hexagonal cesium trichlorovanadate(II) [P6_3/mmc, No. 194] | r2SCAN+rVV10 | crystal density: 3.64 g/cm³ | E_hull (compound itself excluded from the hull): -70 meV per atom | cohesive energy Ec: 4.03 eV per atom